S-covered Cu(100) at a coverage of 15.8 S atoms/nm², starting from the clean surface, 1.01 nm² cell | r2SCAN+rVV10 (remark: a rebuilt layer, which a real surface needn't reach; from a provisional projection) | mean ICOHP of the intact back bonds to Cu before the modification (lifted surface Cu bonded to 3 S of the added atoms): -1.09 eV | mean ICOHP of the intact back bonds to Cu after the modification (lifted surface Cu bonded to 3 S of the added atoms): -0.66 eV